With HSE, we obtain for the (110) facet of VTiO₄ (Pmma) (film 7.9 angstroms in thickness) an ionisation energy of 5.2 eV. Calculations on the (100) facet of BiInS₂ (P2₁/m) (film 12.5 angstroms in thickness) with HSE (remark: doubtful: it includes the strain energy of another functional's geometry) yield a surface energy σ of 0.2 J/m2. Calculations on the (0001) surface of Cs2TaBr6 (P-3m1) (6.3 Å film) with r²SCAN yield a surface energy σ of 0.1 J/m2. With PBEsol+D3, we obtain for a neutral missing Ba atom in Cu₂BaO₄ (I4₁/a) (28-atom supercell) a total magnetic moment per cell of 2 μ_B and a largest atomic spin magnetic moment of 0.172 μ_B. With r²SCAN+D4, we obtain for the (101) facet of Al₂Sr₃O₆ (I4/mmm) (film 3.7 angstroms in thickness) an ionisation energy of 5.1 eV. Calculations on a Ca-on-Ba substitution in WCdBa₂O₆ (I4/m) (sublattice concentration 1/6) with SOGGA (remark: doubtful: it includes the strain energy of another functional's geometry) yield a ΔE_sub of 0.6 eV. With GGA-PBEsol, we obtain for neutral Li in an interstitial position in ZnMnCr₂F₈ (C2/m) (24-atom supercell) (remark: not the ground state) a total magnetic moment per cell of 25 μ_B and a largest atomic spin magnetic moment of 4.290 μ_B. With HSE, we obtain for a film with its surfaces parallel to the (11-20) planes of SnInAu₂ (thickness: approx. 8 Å, indexing: ordered cell, substitution: Ag for outermost In) an E_vac − E_F of 4.5 eV. With LDA, we obtain for Ga₂Zr₄BC (P2/m) a mean density of states in a window of roughly ±0.4 eV centred on E_F of 0.503 states/eV per atom. Calculations on the (100) facet of FeNb₂ (I4/mcm) (film 9.0 angstroms in thickness) with r²SCAN yield a mean density of states in a window of roughly ±0.2 eV centred on E_F of 0.914 states/eV per atom, a spin polarization near the Fermi level of 5.96 % and a largest atomic spin magnetic moment of 2.050 μ_B. Calculations on the (110) surface of Ti2RuNiSb2 (I-42d) (4.2 Å film) with r²SCAN+rVV10 yield a computed lowest direct band-gap energy E_dir of 0.277 eV. Calculations on the (010) facet of Li₂Rb₃I₅ (Immm) (film 12.2 angstroms in thickness) with GGA-PBEsol yield a surface energy σ of 0.1 J/m2. Calculations on neutral interstitial Au in Sn₂Zn₃Au₂ (P6₃/mmc) (42-site supercell, all Δμ = 0 relative to the elemental phases) with GGA-PBEsol (remark: doubtful: a label or description may not fit the structure that was computed) yield an energy of formation of 0.5 eV. Calculations on the (001) surface of Zr2CoGe (P21/m) (13.7 Å film) with HISS yield a computed energy band gap of 0.0 eV. Calculations on the (100) surface of ScCo4Sb2 (P42/mnm) (7.3 Å film) with LDA yield an E_vac − E_F of 4.7 eV. Calculations on Sr₃GeSe₄ (Pmn2₁) with HSE yield a unit-cell edge length a of 12.34 angstrom, a cell parameter along the b axis of 6.227 angstrom and a c-axis length of 6.227 angstrom. Calculations on Ge6Si5C3 (Cm) with HISS yield a mean density of states in a window of roughly ±0.4 eV centred on E_F of 0.010 states/eV per atom. Calculations on a neutral missing O atom (next to 3 Pd) in a sheet of Pd₂GeO₆ (27-site supercell, all Δμ = 0 relative to the elemental phases) with GGA-PBEsol yield an energy of formation of 1.8 eV. Calculations on neutral antisite Ni on the Ca sublattice in Ni₂Ca (P6₃/mmc) (36-atom supercell) with GGA-PBEsol yield a mean density of states in a window of roughly ±0.4 eV centred on E_F of 1.124 states/eV per atom, a spin polarization near the Fermi level of -4.54 % and a largest atomic spin magnetic moment of 0.085 μ_B. Calculations on O substituting for F in Rb2NbF6 (P-3m1) (5.56% O) with r²SCAN (remark: doubtful: the cells may differ in a second way, such as a distortion that only some of them made, so their differences needn't come from the stated change) yield a unit-cell edge length a of 6.245 angstrom, a c-axis length of 4.525 angstrom and an atomic volume change ΔΩ/Ω_0 of 1.620 %. With r²SCAN, we obtain for CdMgS₂ (Cm) a volume per atom of 24 Å^3/atom. With PET-MAD-S 1.6 (machine-learned potential), we obtain for ScGa₃Y₂N₆ (C2) a max. Γ phonon freq. (computed cell) of 670.6 cm^-1. With SG4, we obtain for W₆NbTaS₁₂Se₄ (Imm2) (remark: doubtful: it includes the strain energy of another functional's geometry) an excess enthalpy over a mechanical mixture of P-6m2 NbW₃S₆Se₂ and P-6m2 TaW₃S₆Se₂ of -0.137 meV/atom. With r²SCAN, we obtain for Mo substituting for Cr (site 1 of 2) in HfNb2Cr2N5 (R3m) (1 in 8) (remark: doubtful: the cells may differ in a second way, such as a distortion that only some of them made, so their differences needn't come from the stated change) a mean density of states in a window of roughly ±0.4 eV centred on E_F of 0.312 states/eV per atom, a spin polarization near the Fermi level of -4.29 % and a total magnetic moment per cell of 15.56 μ_B. With GGA-PBEsol, we obtain for neutral interstitial Sn in Sn₄InPd₃Sr₂ (P-4m2) (30-site supercell, all Δμ = 0 relative to the elemental phases) (remark: doubtful) an energy of formation of 0.9 eV. Calculations on a Se-on-O substitution (6-fold site) in Cd₂CaCs₂O₄ (C2/m) (sublattice concentration 1/12) with AM05 (remark: doubtful: it includes the strain energy of another functional's geometry) yield a ΔE_sub of 1.7 eV. With GGA-PBEsol, we obtain for a neutral missing C atom (site 3 of 4) in ZrHf₂C₃ (P-3m1) (36-atom supercell) a mean density of states in a window of roughly ±0.4 eV centred on E_F of 0.158 states/eV per atom. With LDA, we obtain for Ga substituting for Si in Hg2SiTe4 (I-4) (1 in 5) (remark: doubtful: it includes the strain energy of another functional's geometry) a ΔE_sub of -0.2 eV. Calculations on neutral O in an interstitial position in Bi₂AuCa (P4/nmm) (32-site supercell, all Δμ = 0 relative to the elemental phases) with GGA-PBEsol yield an energy of formation of -2.0 eV. Calculations on HfSc₅N₆ (C2/m) with PET-OMat-S (machine-learned potential) yield a lowest zone-centre optic mode frequency (negative when imaginary) of 168.6 cm^-1. Calculations on Fe₂VTaP₂ (Pmn2₁) with r²SCAN yield a crystal density of 9.455 g/cm³, an average distance from each atom to its closest neighbor of 2.307 angstrom, a unit-cell edge length a of 3.520 angstrom, a cell parameter along the b axis of 5.990 angstrom, a c-axis length of 6.756 angstrom and a mean V–neighbor distance (15 nearest neighbors) of 2.750 angstrom. Calculations on the (110) facet of SnTa₈ (I4/mmm) (film 20.8 angstroms in thickness) with HSE yield a computed energy band gap of 0.0 eV.